Compound; System; Functional; Remark; Stable defect charge at EF − EV = 0, with EV that of a-InGaZnO4 [e]; Defect charge state with the Fermi level at the conduction band edge of amorphous InGaZnO4 [e]
O-site N near the a-SiO2/a-InGaZnO4 interface; d_int = 6.5 Å (in a-InGaZnO4, from interface #1); DFT-r2SCAN; "one site in one model; shallow levels aren't counted; includes a wider rearrangement of the stack; a lower state of another sort isn't counted; a more oxidized form may be more stable"; 5; -1
interstitial-type F defect near the boundary of non-crystalline Al2O3 on non-crystalline InGaZnO4; 6.3 Å inward from interface 2 in amorphous InGaZnO4, bonded to 2 In at q = +1 and to 2 In + 1 Zn at q = -1; DFT-r2SCAN; "one site in one model; shallow levels aren't counted; includes a wider rearrangement of the stack; the defect moves or rebonds away from this site; its depth differs with its charge"; 1; -1